Calculated properties

Formula  Symmetry  Case  Functional  Remark  Result
Co3CuNi  R3m, no. 160  -  EAM (force field)  -  elastic constant C44 56.15 GPa; Poisson's ratio νH in the Hill approximation 0.321; polycrystalline P-wave velocity 5.330 km/s; S-wave velocity of the polycrystalline material 2.736 km/s; θD from the mean sound velocity 407.5 K
BiSbTe2  P3m1, no. 156  under biaxial strain of -1.2% in the (0001) plane  PBE+D3(BJ)  without LO-TO splitting  top zone-centre optical mode 163 cm⁻¹
MnNaO2  P-1, no. 2  under biaxial strain of -3% in the (001) plane  PBEsol  -  longest Na bond length in the first coordination shell 2.367 angstrom; strain perpendicular to the (001) plane 1.693 %
Bi2SrV  I4/mmm, no. 139  -  PBEsol  -  lattice parameter a 4.546 angstrom; cell length c 22.42 angstrom; density ρ 7.978 g/cm³; average nearest-neighbor distance ⟨dNN⟩ 3.076 angstrom